DFT results

## Cd4MnS5 (R3m)
r2SCAN+rVV10 results
E_f: -0.84 eV per atom

## NaP2S6Tb (P-1)
r²SCAN results
mean atoms-in-molecules (AIM) charge on Na: 0.89 e
mean atoms-in-molecules (AIM) charge on Tb: 1.99 e
mean atoms-in-molecules (AIM) charge on P: 1.37 e
mean atoms-in-molecules (AIM) charge on S: -0.94 e

## CSi12Ti20 (P2/m)
r²SCAN results
second-order elastic constant C46: 6.0 GPa

## Hf4Zr5 (I4/mmm)
r²SCAN results
optical dielectric constant (real part, 633 nm): -5.2
imaginary dielectric function ε2(633 nm): 16

## BaGa3Ge (I4mm)
r²SCAN results
E_f: -0.46 eV per atom

## Cu2NdO2PrS2 (P4mm)
r²SCAN results
mh* (ab plane): 0.97 m₀
c-axis hole effective mass: 5.6 m₀

## Cu2Sb2Se5 (C2/m)
r2SCAN+rVV10 results
second-order elastic constant C11: 28.8 GPa
second-order elastic constant C12: 20.8 GPa
second-order elastic constant C13: 23.8 GPa
second-order elastic constant C22: 72.7 GPa
second-order elastic constant C23: 43.9 GPa
second-order elastic constant C33: 81.0 GPa

## NbSe3Ta (P21/m)
HSE06 results
calculated energy band gap: 0.00 eV